Simulation summary

r²SCAN+rVV10//rev-vdW-DF2 run on SiH₂Cl adsorbate on a CoSi(100) slab with Co/Si termination and 1.9 preadsorbed C5H5 per nm², in-plane cell area 1.56 nm² (remark: the same calculation in rev-vdW-DF2 missed its lab check on clean surfaces; the slab's lower magnetic state isn't used; the clean surface's cell may differ in width) finished: change in adsorption energy from the clean surface (positive if weaker) = 0.00 eV